First-principles data

rev-vdW-DF2//r2SCAN+rVV10 run on diamond(100)-(2×1), with one H on each dimer atom, after replacing 15.8 H per nm² by Br, reaction H(surface) + HBr(g) → Br(surface) + H2(g), 1.01 nm² cell (remark: r2SCAN+rVV10 missed its lab check on metals; a rebuilt layer, which a real surface needn't reach) finished: coverage-averaged reaction energy, 0 → this coverage = 2.01 eV, mean energy of reaction for raising the coverage from 11.9 per nm² to this value = 2.92 eV
r²SCAN run on amorphous oxide with a metal composition of In:Ga:Zn = 2:3:1, Ga atom (bonded to 5 O; 3.31 Å from the defect) at interstitial H (charge -1; as H on metal; nearest metals Zn at 1.7 Å, Ga at 2.0 Å, In at 2.2 Å, In at 2.3 Å and Zn at 2.9 Å) (remark: such values missed their lab check; a learned potential made the glass; usually not the lowest form at this charge) finished: NQCC C_Q for Ga-71 = -11.8 MHz, EFG asymmetry parameter η = 0.75